First-principles data

r2SCAN+rVV10 run on near-interface Ga dangling bond with three N back-bonds at SiO2 on both polar faces of Al0.25Ga0.75N, 0.6 Å into the Al0.25Ga0.75N from interface 1, the metal face, (0001), of Al0.25Ga0.75N against SiO2, total charge 0, reaction: among the atoms of Ga-H + HCl, a step that breaks Ga-O, Ga-H and Cl-H and forms Al-Cl and H-H (remark: one path at one site in one model; an end point may not be fully relaxed; may include a change elsewhere in the stack; not checked against measurements) finished: IS energy vs. isolated neutral passivated site + HCl(g) = 0.35 eV